DFT results

In2SeS [#186] by PBE+D3(BJ) -> reciprocal of the direction-averaged inverse hole effective mass 0.203 m0, Voigt–Reuss–Hill shear modulus 15.44 GPa, Young's modulus (Voigt–Reuss–Hill average) 39.44 GPa, single-crystal elastic constant C11 69.01 GPa, single-crystal elastic constant C12 23.18 GPa
perovskite rubidium manganese fluoride by AM05 (remark: doubtful) -> reciprocal of the direction-averaged inverse hole effective mass 2.969 m0
Ga4Al2P5As [#8], -1% biaxial strain in the (001) plane by DFT-PBE -> reciprocal of the direction-averaged inverse hole effective mass 0.306 m0
8H-silicon carbide, -1.5% biaxial strain in the (10-10) plane by GFN1-xTB (tight binding) -> reciprocal of the direction-averaged inverse hole effective mass 0.837 m0, E_strained − E_unstrained 7.328 meV atom⁻¹, average in-plane stress (σxx + σyy)/2 (tensile > 0) -7.056 GPa; vs experiment: unstrained SiC (phase not stated): hole mass = 1 m_e
GeSi5N8 [#6], +2% uniaxial strain along [100], other dimensions held by DFT-PBE -> reciprocal of the direction-averaged inverse hole effective mass 1.150 m0, stress along the uniaxial loading direction (positive for tension) 7.175 GPa
theta-alumina [#12], -1.5% biaxial strain in the (001) plane by DFT-PBEsol (remark: doubtful) -> reciprocal of the direction-averaged inverse hole effective mass 4.097 m0
RuO4 [C2/c], -1.5% biaxial strain in the (100) plane by DFT (LDA) -> reciprocal of the direction-averaged inverse hole effective mass 1.660 m0, E_strained − E_unstrained 1.080 meV atom⁻¹, average in-plane stress (σxx + σyy)/2 (tensile > 0) -0.921 GPa
W4Se7S [#8] by PBE+D3(BJ) -> reciprocal of the direction-averaged inverse hole effective mass 0.814 m0